CrN (I41md, No. 109)
functional: r²SCAN + spin-orbit coupling
local orbital moment on Cr with [0 0.38 1] as the spin quantisation axis: -0.013 μ_B

IrRu4V5 (P4/mmm, No. 123)
functional: r²SCAN + spin-orbit coupling
orbital contribution to the Ir magnetic moment with spins oriented along the c axis: 0.025 μ_B
μ_orb of Ir (spins ∥ a): 0.052 μ_B

Cu3Pt2Ni2 (C2/m, No. 12)
functional: r²SCAN + spin-orbit coupling
local orbital moment on Ni with [0.63 0 1] as the spin quantisation axis: -0.002 μ_B
local orbital moment on Pt with [0.63 0 1] as the spin quantisation axis: 0.084 μ_B
Ni orbital magnetic moment (spin quantization axis along b): 0.019 μ_B

Co5TaTi4 (P4/mmm, No. 123)
functional: r²SCAN + spin-orbit coupling
orbital contribution to the Ta magnetic moment with spins oriented along the c axis: -0.061 μ_B
orbital moment μL of Ta with magnetisation parallel to [110]: -0.066 μ_B